According to DFT (PBEsol), the (10-11) surface of Ag2Cr2TiSe6 (P-31m) (8.3 Å film) has an average distance from each atom to its closest neighbor of 2.422 Å, a film thickness measured between the outermost atomic centers of 9.040 Å and a shortest nearest-neighbor distance of 2.322 Å.
At the DFT (PBEsol) level, the (10-11) Co1 Ir1 surface (R-3m, No. 166) (6.8 Å thin film) shows an average distance from each atom to its closest neighbor of 2.461 Å, a film thickness measured between the outermost atomic centers of 5.974 Å and a shortest nearest-neighbor distance of 2.390 Å.
At the DFT (PBEsol) level, a (001) film of ScPdIn2 (about 11 Å thick (on the ordered crystal's own axes), with Sn for the outermost In) shows an average distance from each atom to its closest neighbor of 2.757 Å, a vertical height h between the lowest and highest atoms of 10.04 Å and a nearest-neighbour distance from a substitution site to the rest of the slab of 2.720 Å.
At the hybrid DFT (HSE06) level, the (100) Cs1 Rb1 S4 Sb2 surface (C2, No. 5) (7.9 Å thin film) shows an average distance from each atom to its closest neighbor of 2.645 Å, a film thickness measured between the outermost atomic centers of 5.499 Å and a shortest nearest-neighbor distance of 2.386 Å.